| Compound | Space group | System | Functional | Remark | Result |
|---|---|---|---|---|---|
| ferroelectric orthorhombic hafnium oxide | - | N_O-Al_Hf complex, lowest-energy configuration for each charge state | HSE06 hybrid DFT | the supercell may bias an open shell's anisotropy; not checked against measurements | slope of the formation energy with tensile biaxial strain in the (001) plane (charge +1, Fermi level at the valence band top) -7 meV/%; slope of the formation energy with tensile strain under uniaxial stress along [100] (charge +1, Fermi level at the valence band top) -1 meV/% |
| monoclinic zirconia | P2₁/c | Tc_Zr, lowest-energy configuration for each charge state | r2SCAN meta-GGA | the supercell may bias an open shell's anisotropy; not checked against measurements | slope of the formation energy with tensile biaxial strain in the (001) plane (charge -1, Fermi level at the valence band top) 19 meV/%; slope of the formation energy with tensile strain under uniaxial stress along [100] (charge -1, Fermi level at the valence band top) -54 meV/% |
| α-Al2O3 | R-3c | Ta on Al's site, in its lowest form at each charge | HSE06 hybrid DFT | the supercell may bias an open shell's anisotropy; not checked against measurements | slope of the formation energy with tensile biaxial strain in the (001) plane (charge 0) -282 meV/%; slope of the formation energy with tensile strain under uniaxial stress along [100] (charge 0) -99 meV/% |
| magnesium oxide | - | V_Mg-Li_Mg complex, lowest-energy configuration for each charge state | HSEsol | the supercell may bias an open shell's anisotropy; not checked against measurements | slope of the formation energy with tensile biaxial strain in the (001) plane (charge 0, minimum over orientations) -94 meV/%; slope of the formation energy with tensile biaxial strain in the (001) plane (charge 0, maximum over orientations) 10 meV/%; slope of the formation energy with tensile strain under uniaxial stress along [110] (charge 0, minimum over orientations) -44 meV/%; slope of the formation energy with tensile strain under uniaxial stress along [110] (charge 0, maximum over orientations) 48 meV/% |
| low quartz (silica) | - | Feᵢ, lowest-energy configuration for each charge state | HSE06 hybrid DFT | the supercell may bias an open shell's anisotropy; not checked against measurements | slope of the formation energy with tensile biaxial strain in the (001) plane (charge +1, Fermi level at the valence band top) -55 meV/%; slope of the formation energy with tensile strain under uniaxial stress along [100] (charge +1, Fermi level at the valence band top, minimum over orientations) -43 meV/%; slope of the formation energy with tensile strain under uniaxial stress along [100] (charge +1, Fermi level at the valence band top, maximum over orientations) -17 meV/% |
| rutile GeO2 | P42/mnm | Ag on Ge's site, in its lowest form at each charge | r2SCAN meta-GGA | the supercell may bias an open shell's anisotropy; not checked against measurements | slope of the formation energy with tensile biaxial strain in the (001) plane (charge -1, Fermi level at the valence band top) -155 meV/%; slope of the formation energy with tensile strain under uniaxial stress along [100] (charge -1, Fermi level at the valence band top) -41 meV/% |
| beta-silicon nitride | - | Pt_Si, lowest-energy configuration for each charge state | HSE06 hybrid DFT | the supercell may bias an open shell's anisotropy; not checked against measurements | slope of the formation energy with tensile biaxial strain in the (001) plane (charge -1, Fermi level at the valence band top) -162 meV/%; slope of the formation energy with tensile strain under uniaxial stress along [100] (charge -1, Fermi level at the valence band top, minimum over orientations) -210 meV/%; slope of the formation energy with tensile strain under uniaxial stress along [100] (charge -1, Fermi level at the valence band top, maximum over orientations) 45 meV/% |
| monoclinic IGZO | P2/m | Ag_Ga, cations ordered, energetically most favourable configuration at each charge | DD-r²SCAN | the supercell may bias an open shell's anisotropy; not checked against measurements | slope of the formation energy with tensile biaxial strain in the (001) plane (charge +1, Fermi level at the valence band top) -62 meV/%; slope of the formation energy with tensile strain under uniaxial stress along [100] (charge +1, Fermi level at the valence band top) 18 meV/% |
| β-gallium oxide | C2/m | Co_Ga, lowest-energy configuration for each charge state | DD-r²SCAN | the supercell may bias an open shell's anisotropy; not checked against measurements | slope of the formation energy with tensile biaxial strain in the (001) plane (charge +1, Fermi level at the valence band top) 95 meV/%; slope of the formation energy with tensile strain under uniaxial stress along [100] (charge +1, Fermi level at the valence band top) 34 meV/% |
| bixbyite indium oxide | - | V_In-N_O complex, lowest-energy configuration for each charge state | HSE06 hybrid DFT | not checked against measurements | slope of the formation energy with tensile biaxial strain in the (001) plane (charge +4, Fermi level at the valence band top, minimum over orientations) -180 meV/%; slope of the formation energy with tensile biaxial strain in the (001) plane (charge +4, Fermi level at the valence band top, maximum over orientations) -101 meV/%; slope of the formation energy with tensile strain under uniaxial stress along [110] (charge +4, Fermi level at the valence band top, minimum over orientations) -111 meV/%; slope of the formation energy with tensile strain under uniaxial stress along [110] (charge +4, Fermi level at the valence band top, maximum over orientations) 4 meV/% |
| hexagonal lanthanum oxide | P-3m1 | Y_La, lowest-energy configuration for each charge state | HSE06 hybrid DFT | the supercell may bias an open shell's anisotropy; not checked against measurements | slope of the formation energy with tensile biaxial strain in the (001) plane (charge +1, Fermi level at the valence band top) 24 meV/%; slope of the formation energy with tensile strain under uniaxial stress along [100] (charge +1, Fermi level at the valence band top, minimum over orientations) 3 meV/%; slope of the formation energy with tensile strain under uniaxial stress along [100] (charge +1, Fermi level at the valence band top, maximum over orientations) 6 meV/% |
| sinoite (disilicon dinitride oxide) | - | Hᵢ-B_Si complex, lowest-energy configuration for each charge state | DD-r²SCAN | the supercell may bias an open shell's anisotropy; not checked against measurements | slope of the formation energy with tensile biaxial strain in the (001) plane (charge +1, Fermi level at the valence band top) 230 meV/%; slope of the formation energy with tensile strain under uniaxial stress along [100] (charge +1, Fermi level at the valence band top) 98 meV/% |